{"formula": "bare TiN(100)", "case": "reaction [C6H3N3]H* + RuO4 → [C6H3N3]ORuO2(OH)* at a full inhibitor layer of benzotriazole (bound by benzotriazole → C6H4N3* + ½ H2; 5.0 per nm²), less one molecule per cell,, 1.78 nm² cell, gas at 10 Pa", "xc": "transition-state theory on optB88-vdW//r2SCAN+rVV10", "remark": "not checked against measurements; the adsorbed precursor is ionized, so this holds only at about one per cell; with estimated vibrations", "log10 of the net rate per site in s⁻¹ at 250 °C, ignoring competing reactions": -3.4}
{"formula": "amorphous HfO2 bearing 6.7 fluorine atoms per square nanometer", "case": "reaction F* + Hf(MeCp)2Me(OMe) → OMe* + Hf(MeCp)2MeF (Hf(MeCp)2Me(OMe) = methoxo(methyl)bis(methylcyclopentadienyl)hafnium), supercell area 1.19 nm², p_gas = 10 Pa", "xc": "transition-state theory on r2SCAN+rVV10", "remark": "this method missed its lab check on sticking probabilities; one patch of a glass that a learned potential made; the saddle may be that of another motion; the slab has a lower form", "activation energy of the reaction from the adsorbed state, from the local Arrhenius slope at 250 °C [eV]": 0.91, "log10 of the frequency factor for reaction of the adsorbed molecule in s⁻¹ at 250 °C": 12.3, "lg(k/s⁻¹) for the reaction starting from the adsorbed state, 250 °C": 3.5, "log10(k_rev/s⁻¹) at 250 °C": 8.2, "log10 of the reaction probability at 250 °C": 0.0}
{"formula": "alpha-cristobalite SiO2(101) with 4.9 surface OCH3 sites/nm²", "case": "reaction MoOCl4 → MoOCl4* (with its Mo=O added across a bond of the surface's Si, which opens), supercell area 1.63 nm², p_gas = 10 Pa", "xc": "transition-state theory on HSE06-D3(BJ)//r2SCAN+rVV10", "remark": "r2SCAN+rVV10 missed its lab check on sticking probabilities; the product can fall back, so it assumes a further step that takes 1 s; with estimated vibrations", "log10 of the net rate per site in s⁻¹ at 150 °C, ignoring competing reactions": -32.1, "log10 of the net rate per site in s⁻¹ at 250 °C, ignoring competing reactions": -26.3, "log10 of the net rate per site in s⁻¹ at 350 °C, ignoring competing reactions": -23.2, "log10 of the net rate per site in s⁻¹ at 450 °C, ignoring competing reactions": -21.9}
{"formula": "bare Cu(111) surface", "case": "reaction C12H28NSi* + H2 → SiMe2(nOct)(NMe2) + H* at a full inhibitor layer of (dimethylamino)dimethyl(octyl)silane (bound by SiMe2(nOct)(NMe2) → SiC12H28N* + ½ H2; 1.3 per nm²), supercell area 1.48 nm², p_gas = 10 Pa", "xc": "transition-state theory on rev-vdW-DF2//r2SCAN+rVV10", "remark": "r2SCAN+rVV10 missed its lab check on layers' densities and losses; crowded by its periodic images", "log10(k_rev/s⁻¹) at 250 °C": -0.1, "log10 of the reaction probability at 250 °C": -7.4}
{"formula": "bare W(110)", "case": "reaction MoOF4 → MoOF3* + F* at a full inhibitor layer of butanethiol (bound by BuSH → C4H9S* + ½ H2; 6.1 per nm²), 1.48 nm² cell", "xc": "r2SCAN+rVV10", "remark": "not checked against measurements; the top may be a constrained point on the way into the layer", "saddle-point energy relative to the isolated reactants [eV]": 0.23, "increase in TS energy caused by the inhibitor, relative to the uninhibited surface, each at its best site [eV]": 4.30}
{"formula": "Ru(0001), with a full layer of H in fcc hollows", "case": "reaction Ru(tmm)(CO)3 → Ru(tmm)(CO)2* + CO* (Ru(tmm)(CO)3 = tricarbonyl(trimethylenemethane)ruthenium), 1.01 nm² cell, gas at 10 Pa", "xc": "transition-state theory on r2SCAN+rVV10", "remark": "this method missed its lab check on sticking probabilities; another reaction may be faster", "activation energy of the reaction from the adsorbed state, from the local Arrhenius slope at 250 °C [eV]": 1.36, "log10 of the frequency factor for reaction of the adsorbed molecule in s⁻¹ at 250 °C": 12.0, "lg(k/s⁻¹) for the reaction starting from the adsorbed state, 250 °C": -1.1, "log10(k_rev/s⁻¹) at 250 °C": 1.6, "log10 of the site-normalized forward reaction rate in s⁻¹ at 250 °C, treating the reaction as irreversible": -9.6}